DFT results

crystal; case; theory; remark; result
Ta((CH3)3CNH)(NH) adsorbed on N-terminated ε-TaN(10-11); -; r2SCAN+rVV10//rev-vdW-DF2; the same calculation in rev-vdW-DF2 missed its lab check; ΔE_form (ref. Ta(s), CH4(g), NH3(g), H2(g)) 0.12 eV
a single Ru adatom on Ru(0001) with Si in a quarter of its top layer; -; transition-state theory on PBEsol; "not checked against measurements; the added element's arrangement is assumed; the prefactor is assumed, and may be tenfold off"; "site-exchange rate per path with a top-layer atom, 25 °C 2.9e-06 s⁻¹; site-exchange rate per path with a top-layer atom, 100 °C 0.013 s⁻¹; site-exchange rate per path with a top-layer atom, 250 °C 180 s⁻¹; site-exchange rate per path with a top-layer atom, 400 °C 36000 s⁻¹"
cyclo[CH2CH2CH2CH2CH]* on Si-terminated Mo3Si(110); -; optB88-vdW//rev-vdW-DF2; the same calculation in rev-vdW-DF2 missed its lab check; E_f (vs. CH4(g), H2(g)) 3.16 eV
organosilicate glass (SiCOH) with 25% of its bridges as Si-CH2-Si (Si32C16O48H32 model); reaction Si-C + HCl → Si-Cl + H-C of one molecule with one Si-C bond, at one 1.85 Å bond picked as typical, with the attacked Si bonded to 2 O and 2 C, and the leaving C to 2 H and 2 Si at angles of 110°, 110° and 111° to the bond; PBE0-D3(BJ) on r2SCAN+rVV10 geometries; "the same calculation in r2SCAN+rVV10 missed its lab check on reaction energies; the glass is a bond-switching model"; reaction energy relative to the gas-phase molecule and the pristine glass (negative = exothermic) -0.10 eV
zinc-blende BN; H interstitial next to a H interstitial, in its lowest form at each charge; r2SCAN meta-GGA; "the pair may not be bound; not checked against measurements"; "transition level (0/2+) above Ev 1.36 eV; pressure dependence of the (+2/0) level above EV, d(ET − EV)/dP -2 meV/GPa; pressure coefficient of the depth of the (+2/0) charge transition level below the conduction band edge 6 meV/GPa"
one K atom on free-standing monolayer 1H-TaS2 with two S vacancies, one in each face and as close as they can be; where it lands; rev-vdW-DF2; the same calculation in r2SCAN+rVV10 missed its lab check; vertical distance from the sheet midplane 3.31 Å
H2* + Cl* → HCl* + H* on Cu(111); -; harmonic transition-state theory on r2SCAN+rVV10//rev-vdW-DF2; the same calculation in rev-vdW-DF2 missed its lab check on barriers; "log10 of the forward rate constant in s⁻¹ at 200 °C, per site at unit coverages 0.0; log10 of the forward rate constant in s⁻¹ at 300 °C, per site at unit coverages 1.7; log10 of the forward rate constant in s⁻¹ at 400 °C, per site at unit coverages 2.8; log10(k_rev/s⁻¹) at 300 °C, per site at unit coverages 10.8"
polar o-ZrO2 with 18.8% of the cations replaced by Ti; stress-free, one quasi-random Zr26Ti6O64 cell, single domain, axis 1 the long one and 3 along the polarization as counted from fluorite; r2SCAN meta-GGA; not checked against measurements; "elastic constant C11 180 GPa; elastic constant C22 342 GPa; elastic constant C33 340 GPa; elastic constant C23 103 GPa; elastic constant C13 30 GPa; elastic constant C12 61 GPa"